DFT results

According to GGA-PBEsol, rhombohedral PbSnSSe in R3m has an atomic volume of 26 Å³/atom.
According to HSE06@PBE, the neutral V_H defect (site 2 of 2) in a sheet of CaH4CdO4 (20-atom cell) (remark: doubtful) has an E_vac − E_CBM of 3.4 eV.
At the GGA-PBE level, the hexagonal Hf3Sb(0001) surface in P63/mmc (7.7 Å film) shows an average nearest-neighbour interatomic distance of 3.058 angstrom, a geometric slab thickness excluding atomic radii of 5.553 angstrom and a shortest interatomic distance of 3.039 angstrom.
At the HSEsol level, a 2D slab of Sn4Pb3GeSe8 (remark: doubtful) shows an ionization potential (IP) of 4.6 eV.
According to RPBE, a 2D slab of ScSbSe2Te (remark: doubtful) has an E_vac − E_CBM of 4.6 eV.
At the GGA-PBE level, the Zn_Al defect in C15 CaAl2 in Fd-3m (1 in 16) shows a substitutional energy of 0.2 eV.
At the rev-vdW-DF2 level, the O_Cl defect in cubic Cs2LiInCl6 in Fm-3m (8.33% O) shows a total spin magnetic moment of the cell of 1 μB and a maximum site-projected spin moment of 0.674 μB.
According to EAM (force field), the (311) surface of Cu in Fm-3m (17.0 Å film) has an E_surf of 1.5 J m⁻². Experimentally, Cu (Fm-3m) has a mean surface energy of 1.72 J/m² (at melting point).